* UWC2 (Pnma, #62), (001) face, 5.5 Å slab: PET-MAD-S 1.6 (machine-learned potential) surface energy 2.9 J/m2
* W2Mo (Cmcm, #63): DFT-PBEsol volume 16 Å³/atom
* cubic double perovskite Sr2AlTaO6, Zn at the Ta position (ZnTa), 1 out of 4: DD-RSH-CAM (remark: doubtful) net spin moment of the cell 3 μB
* Bi2Sb2S3Se3, Sn at the Sb position (SnSb) (6-fold site) in a sheet, 1 out of 12: hybrid DFT (HSE06) (remark: doubtful: it includes the strain energy of another functional's geometry) substitution energy -0.1 eV